At the r2SCAN meta-GGA level, tetragonal Sn4PdIr3Sr2 (P-4m2, tetragonal) shows an average Bader charge of Sr of 1.44 e, an average Bader charge of Ir of -1.37 e, an average Bader charge of Pd of -0.64 e and an average Bader charge of Sn of 0.47 e.